[r2SCAN] CoAl₂Si₂ (C2/m) (remark: metallic, and in good metals electrons carry most of the heat): Pugh's ductility index (B/G) = 2.07, longitudinal wave velocity = 7.42 km/s, transverse elastic wave velocity v_t = 4.03 km/s, average sound velocity = 4.49 km/s, θ_D = 556 K, minimum phonon thermal conductivity = 1.5 W/mK
[r2SCAN+U] Ti₃O₅ (C2/m): Pugh's ductility index (B/G) = 2.02, longitudinal wave velocity = 7.82 km/s, transverse elastic wave velocity v_t = 4.27 km/s, average sound velocity = 4.76 km/s, θ_D = 633 K, minimum phonon thermal conductivity = 1.8 W/mK
[r2SCAN] ScTi₄N₅ (Immm) (remark: metallic, and in good metals electrons carry most of the heat): Pugh's ductility index (B/G) = 1.43, longitudinal wave velocity = 10.2 km/s, transverse elastic wave velocity v_t = 6.11 km/s, average sound velocity = 6.76 km/s, θ_D = 940 K, minimum phonon thermal conductivity = 2.7 W/mK
[r2SCAN+rVV10] K2CuBr4 (P4/mmm): Pugh's ductility index (B/G) = 1.66, longitudinal wave velocity = 2.74 km/s, transverse elastic wave velocity v_t = 1.58 km/s, average sound velocity = 1.76 km/s, θ_D = 163 K, minimum phonon thermal conductivity = 0.32 W/mK